Calculated properties

Formula & Functional & Remark & Result \\
\hline
niobium-doped WS2 with a dopant concentration of 10^20.55 cm⁻³, annealed at 425 °C after growth at 1100 °C, an anion share of 0.95 and a hydrogen partial pressure of 10^−3.5 bar & VASP (PBEsol with hybrid band edges) & hydrogen from H2 or its compound with the anion, whichever gives it the lower chemical potential & log₁₀ of the hole density in cm⁻³ 20.55; acceptor ionization energy 0.186 eV; chemical-potential supersaturation 0.0211 eV \\
GaSb:Zn ([Zn] = 10^19.05 cm⁻³, growth temperature 450 °C, anion share 0.4) & HSE (33% exact exchange) defect energies in mass action & - & log₁₀ of the hole density in cm⁻³ 19.05; chemical-potential supersaturation -0.435 eV \\
magnesium-doped GaP containing 45 mol% InP, with a dopant concentration of 10^18.9 cm⁻³, after growth in 10^−1 bar of hydrogen at 1000 °C and anion share 0.65 followed by annealing at 475 °C & our DFT code (r2SCAN) & - & log₁₀ of the hole density in cm⁻³ 18.90; base-10 logarithm of the compensating charge per cubic centimeter 14.45; chemical-potential supersaturation -0.270 eV \\
GaAs, doped with 10^18.5 cm⁻³ Mg, grown at 800 °C with anion share 0.6 & VASP (PBEsol with hybrid band edges) & - & log₁₀ of the hole density in cm⁻³ 18.50; acceptor ionization energy 0.0203 eV; base-10 logarithm of the compensating charge per cubic centimeter 15.67; log10 dopant solubility [cm^-3] 18.70; chemical-potential supersaturation -0.0856 eV \\